Calculated properties

- InGaTe2 [R-3m], Sn substituting for Ga, 1 in 7: DFT-PBE energy of substitution 0.06 eV
- zinc-blende gallium nitride [F-43m], Si dopant on a Ga site, 1 in 16: DFT (LDA) (remark: doubtful: it includes the strain energy of another functional's geometry) energy of substitution 0.01 eV
- TiNiSn [I-4m2], Ir substituting for Ni, under +0.75% of biaxial strain in the (001) plane, 1 in 8: MACE-MPA-0+D3(BJ) (machine-learned potential) energy of substitution -0.14 eV
- rhombohedral SnSi3 [R3], As dopant on a Sn site (site 3 of 3), 1 in 6: r2SCAN+rVV10 (remark: doubtful: it includes the strain energy of another functional's geometry) energy of substitution 0.20 eV
- hexagonal Zr3Nb2Ga3 [P63/mcm], Sn dopant on a Ga site, 1 in 12: r2SCAN+rVV10 (remark: doubtful: it includes the strain energy of another functional's geometry) energy of substitution 0.02 eV
- monoclinic ZrHfSi2 [P21/m], In dopant on a Si site (next to 3 Hf, 2 Si and 4 Zr), 1 in 16: DFT-r2SCAN (remark: doubtful: it includes the strain energy of another functional's geometry) energy of substitution 1.91 eV
- HCdOCl [P63mc], S substituting for Cl, 1 in 8: DFT-PBE energy of substitution 2.70 eV
- trigonal In2GaSb3 [P3m1], Pb dopant on an In site (site 1 of 2), 1 in 8: DFT-PBEsol energy of substitution 0.87 eV
- hexagonal Ge3Si3N8 [P-6], In dopant on a Si site, 1 in 6: PBE+D3(BJ) (remark: doubtful: it includes the strain energy of another functional's geometry) energy of substitution 5.52 eV
- PbSnSTe [R3m], As substituting for Te, 1 in 7: DFT-r2SCAN (remark: doubtful) energy of substitution 1.05 eV
- orthorhombic Al3P2As [Imm2], Pb dopant on an Al site (next to 1 As and 3 P), 1 in 15: DFT (LDA) energy of substitution 2.37 eV
- CuPt-ordered InGaAs2 [R3m], Zn dopant on an In site, 1 in 7: revPBE (remark: doubtful: it includes the strain energy of another functional's geometry) energy of substitution 0.66 eV
- monoclinic SnSi2Ge3 [Cm], Sb dopant on a Ge site (site 6 of 6), 1 in 18: DFT-PBE (remark: doubtful: it includes the strain energy of another functional's geometry) energy of substitution 0.90 eV
- K4PCl [R-3m], C substituting for P, 1 in 4: PET-OMAD-S (machine-learned potential) energy of substitution 5.44 eV
- trigonal LiAuSn2 [P-3m1], Cd dopant on a Li site, 1 in 9: LAK (remark: doubtful: it includes the strain energy of another functional's geometry) energy of substitution 0.74 eV
- A15 Ti3Ir, Fe dopant on an Ir site, 1 in 8: DFT-PBE energy of substitution 2.18 eV
- trigonal BiSbTe2 [P3m1], Pb dopant on a Sb site (site 3 of 3), 1 in 9: DFT-PBE (remark: doubtful: it includes the strain energy of another functional's geometry) energy of substitution 0.32 eV
- monoclinic tantalum tetratelluride [C2/c], Bi dopant on a Ta site, 1 in 6: DFT-r2SCAN (remark: doubtful: it includes the strain energy of another functional's geometry) energy of substitution 2.10 eV
- germanium diselenide, Sb dopant on a Ge site in a sheet, 1 in 12: DFT-PBE energy of substitution -0.07 eV
- MnCoB4 [Pmm2], Al substituting for Co, 1 in 4: MACE-MPA-0 (machine-learned potential) energy of substitution 1.17 eV
- ThSiO4 [I41/amd], La substituting for Th, 1 in 8: DFT (LDA) (remark: doubtful: it includes the strain energy of another functional's geometry) energy of substitution 3.76 eV
- half-Heusler ZrCoSb [F-43m], Sn substituting for Sb, 1 in 8: DFT-r2SCAN energy of substitution 1.20 eV
- Ge3Si5 [R3m], Bi substituting for Ge (site 2 of 3), 1 in 12: DFT-r2SCAN energy of substitution 1.72 eV
- rhombohedral InAlN2 [R3m], Se dopant on a N site (next to 1 Al and 3 In), 1 in 14: LAK (remark: doubtful: it includes the strain energy of another functional's geometry) energy of substitution 3.48 eV
- monoclinic Mg5ZnO6 [P2/m], Sb dopant on a Zn site, 1 in 4: MACE-MPA-0 (machine-learned potential) energy of substitution 4.51 eV
- trigonal TiMo3CN3 [P3m1], P dopant on a C site, 1 in 4: DFT-PBE (remark: doubtful: it includes the strain energy of another functional's geometry) energy of substitution 0.99 eV
- monoclinic Na2Nb4O11 [C2/m], Cu dopant on a Na site, 1 in 4: optB88-vdW (remark: doubtful: it includes the strain energy of another functional's geometry) energy of substitution 3.36 eV
- orthorhombic Ti2MoSi6 [C222], vanadium dopant on a Mo site, 1 in 4: PET-OMat-S (machine-learned potential) energy of substitution 0.15 eV
- Si2CGe [P63mc], P substituting for C, 1 in 8: PET-OMAD-S (machine-learned potential) energy of substitution -0.64 eV
- trigonal SbBN2 [P-3m1], C dopant on a N site (next to 3 Sb), 1 in 16: DFT (LDA) (remark: doubtful: it includes the strain energy of another functional's geometry) energy of substitution 3.92 eV
- orthorhombic ZrTiSi2 [Pmc21], Al dopant on a Si site (next to 2 Si, 3 Ti and 4 Zr), 1 in 16: DFT-PBEsol energy of substitution 1.03 eV
- monoclinic In2Al2AsSb3 [Pm], Te dopant on an As site (site 1 of 2), 1 in 4: r2SCAN+D3(BJ) (remark: doubtful) energy of substitution 0.75 eV